When the recoil ejection of GeH from the surface of H-Ge(100)(2×1) with one Ge-H bond on each dimer atom (kick 25° from the outward normal at a random open azimuth to the group GeH as a whole, which has 3 Ge-Ge bonds to the surface and whose Ge lies 1.45 Å below the highest atom, 1.28 nm² cell at 0 K, one trajectory after a recoil of 7.703 eV) is calculated with r2SCAN molecular dynamics, the ΔE_pot at 13.2 fs is 1.03 eV, the ΔE_pot at 28.33 fs is 3.10 eV, the ΔE_pot at 45.68 fs is 4.58 eV, the ΔE_pot at 69.37 fs is 4.85 eV, the ΔE_pot at 99.1 fs is 5.92 eV and the ΔE_pot at 134.16 fs is 6.03 eV.

When the recoil ejection of HCl from the surface of monoclinic HfO2(-111), initially bare, with 10.7 HCl per nm² added (kick along the outward normal to the group HCl as a whole, which has no covalent bonds to the surface and whose Cl lies 2.95 Å below the highest atom, 1.31 nm² cell at 0 K, one trajectory after a recoil of 0.4301 eV) is calculated with r2SCAN molecular dynamics (remark: may be off, as the trajectory didn't conserve energy well), the ΔE_pot at 34.3 fs is 0.03 eV, the ΔE_pot at 70.3 fs is 0.08 eV, the ΔE_pot at 107.8 fs is 0.12 eV, the ΔE_pot at 149.8 fs is 0.17 eV, the ΔE_pot at 194.8 fs is 0.20 eV and the ΔE_pot at 241.3 fs is 0.23 eV.

We ran r2SCAN molecular dynamics on the recoil ejection of SiO from the surface of β-Si3N4(10-10), initially bare, with 2 N replaced by 3 O at 3.0 per nm² (kick along the outward normal to the group SiO as a whole with ligands that it shared with its neighbours, which has 1 Si-N, 2 Si-O and 1 O-Si bonds to the surface and whose Si lies 1.04 Å below the highest atom, 1.32 nm² cell at 0 K, one trajectory after a recoil of 20.83 eV) and found that its ΔE_pot at 5.82 fs is 4.01 eV, its ΔE_pot at 12.78 fs is 8.35 eV, its ΔE_pot at 20.83 fs is 10.93 eV, its ΔE_pot at 32.38 fs is 13.95 eV, its ΔE_pot at 46.4 fs is 13.48 eV and its ΔE_pot at 63.45 fs is 13.40 eV.

We ran r2SCAN molecular dynamics on one impact of a neutral 50 eV Ar atom on α-cristobalite SiO2(101) bearing 2.4 trimethylsiloxy groups and 2.4 OH per nm² (incident along the normal, on a line that passes 1.79 Å from H 0.4 Å above the top and 1.19 Å from H 0.1 Å below the top, slab at 0 K, depths below the host's highest atom, negative above it) (remark: one trajectory, not a mean) and found that its ΔE_pot at 26.5 fs is 2.86 eV, its ΔE_pot at 30.9 fs is 3.25 eV, its ΔE_pot at 43.6 fs is 24.61 eV, its ΔE_pot at 50.5 fs is 19.53 eV, its ΔE_pot at 138.5 fs is 27.64 eV and its ΔE_pot at 260.4 fs is 20.55 eV.